First-principles data

With r²SCAN and r²SCAN+rVV10, we obtain for BaCa₅Te₆ [C2/m] an ε_∞ of 5.87, a phonon contribution to the static permittivity of 5.89, a refractive index of 2.42, a birefringence Δn of 0.002, a sub-bandgap reflectance of 0.173 and an electronic part of the polarisability (α_el) of 60.0 Å³ per formula unit.
With HSE06, we obtain for BiIn₂IrO₈ [Cmmm] an ε_∞ of 6.26, a refractive index of 2.50, a birefringence Δn of 0.698, a sub-bandgap reflectance of 0.184 and an electronic part of the polarisability (α_el) of 23.1 Å³ per formula unit.
Calculations on Mg2(SeO3)F2 [Pnma] with r²SCAN yield an ε_∞ of 2.68, a phonon contribution to the static permittivity of 3.98, a refractive index of 1.64, a birefringence Δn of 0.086, a sub-bandgap reflectance of 0.059 and an electronic part of the polarisability (α_el) of 8.06 Å³ per formula unit.
Calculations on AgAsO2 [C2] with r²SCAN yield an ε_∞ of 4.05, a phonon contribution to the static permittivity of 4.43, a refractive index of 2.01, a birefringence Δn of 0.115, a sub-bandgap reflectance of 0.113 and an electronic part of the polarisability (α_el) of 8.03 Å³ per formula unit.